DFT results

Formula, Symmetry, Theory, Result
PbO(001) slab, P4/nmm, r2SCAN, VBM depth below vacuum 4.40 eV
Nd2ThPt2, Pnnm, r2SCAN, volume per atom 27.3 Å³ per atom
Ac4GeSe3, I4/mmm, r2SCAN, surface energy of the most stable facet and termination 0.58 J/m²; electron work function for the energetically most favorable surface orientation and termination 2.27 eV
Li₅Be₂Mo₈Si₁₄N₃₂, P3̄m1, r2SCAN+rVV10, volume per atom 9.7 Å³ per atom
ScCo₂RuB₂, Cmmm, r2SCAN, bulk modulus B 226 GPa
Cs₂HfO₃, Cmce, r2SCAN, volume per atom 24.6 Å³ per atom
KBeAlTe₃, C2/c, r2SCAN+rVV10, bulk modulus B 30 GPa
Ta₁₄Te₇Se₁₉, R3, r2SCAN+rVV10, mass per unit volume 9.04 g/cm^3; energy relative to competing phases 13 meV per atom; atomization energy per atom 5.42 eV/atom; density of states at the Fermi level 0.27 per eV per atom